Calculated properties

| Formula | Case | Method | Remark | Result |
|---|---|---|---|---|
| Si3N4 on the polar faces of GaN | N atom (bonded to 1 H at 1.03 Å, 2 Si at 1.84 to 2.10 Å and 1 Ga at 2.03 Å; 3.4 Å from the defect's centre; 1.4 Å into the amorphous Si3N4 from the interface at the Ga face (0001) of GaN) at a Ga dangling bond (backed by three N) (charge -1; 0.5 Å into the GaN from the interface at the Ga face (0001) of GaN) in a stack | r2SCAN ΔSCF on HSE06 geometries | atoms' shifts narrowly missed their lab check; one small model of the interface; the defect has rebonded away from its first site | N 1s CLS vs. the same atom with the defect absent -1.06 eV |
| GaN(0001)–Al2O3 interface structure | Al atom (bonded to 4 O at 1.74 to 1.85 Å; 2.1 Å from the defect's centre; 4.1 Å into the amorphous Al2O3 from the interface at the Ga face (0001) of GaN) at an O vacancy (charge +2; 3.6 Å into the amorphous Al2O3 from the interface at the Ga face (0001) of GaN) in a stack | DFT-HSE06 | one small model of the interface; the glass has partly ordered; includes a wider rearrangement of the stack | net charge on Al from ground-state IAO population analysis 1.36 e |